Q: What does transition-state theory on rev-vdW-DF2//r2SCAN+rVV10 give for the reaction O-AlMe2* + AcOH → O-AlMe(OAc)* + CH4 (co-reactant's ligand exchange; following O-H* + AlMe3 → O-AlMe2* + CH4; the grafted Al is bonded to one O and one OH of the surface) on (101) face of α-cristobalite (SiO$_2$) bearing 4.9 single silanols (≡Si–OH) per square nanometre (in-plane supercell area of 1.63 nm²) (remark: r2SCAN+rVV10 missed its lab check on barriers)?
A: The base-10 log of the elementary-step rate constant, in s⁻¹, from the adsorbed initial state at 100 °C is 10.2, the base-10 log of the elementary-step rate constant, in s⁻¹, from the adsorbed initial state at 200 °C is 10.9, the base-10 log of the elementary-step rate constant, in s⁻¹, from the adsorbed initial state at 300 °C is 11.3 and the base-10 log of the elementary-step rate constant, in s⁻¹, from the adsorbed initial state at 400 °C is 11.7.

Task: estimate the HSE06 ΔSCF on r2SCAN+rVV10 geometries result for a surface Hf atom (bonded to 4 F and 4 O; 2.3 Å below the adsorbate-free surface's top heavy atom) beside intact adsorbed BF3 on F-terminated m-HfO$_2$($\bar{1}$11) (18.3 F nm⁻²) (adsorbed at an areal density of 0.76/nm²) (remark: its lab check passed, but had no case like this; the surface is metastable, as it has a lower form; its calibration, in a metal, may not carry over; a bond of the surface opens; less sure for a transition metal in a compound).
Answer: E$_B$(Hf 4f7/2) (adsorbate-free surface E$_{vac}$ = 0, calibrated to one experimental line) 25.27 eV

Task: estimate the r2SCAN molecular dynamics result for one impact of a neutral 25 eV Ar atom on F/Si(100) at a coverage of 13.5 atoms/nm² (starting from the clean p(2×2) buckled-dimer surface) (incident along the normal, aimed at a point 0.1 Å from the highest atom, which is F, on a line that passes 0.10 Å from F 1.0 Å above the top and 1.01 Å from Si 0.2 Å below the top, slab at 0 K, depths below the host's highest atom, negative above it) (remark: one trajectory, not a mean).
Answer: kinetic energy of the substrate at t = 1.2 fs 0.00 eV, kinetic energy of the substrate at t = 7.1 fs 0.00 eV, kinetic energy of the substrate at t = 13.1 fs 0.09 eV, kinetic energy of the substrate at t = 19.9 fs 4.61 eV, kinetic energy of the substrate at t = 36.5 fs 17.65 eV and kinetic energy of the substrate at t = 61.2 fs 17.03 eV

Q: What does CCSD(T)//ωB97X-D3(BJ) give for the vapor-phase conversion of WBr5 and AlH(CH3)2 into WHBr4 and Al(CH3)2Br by exchange of ligands (remark: not checked against measurements; strong spin-orbit coupling is left out)?
A: The 298 K reaction enthalpy is -92.8 kJ mol⁻¹.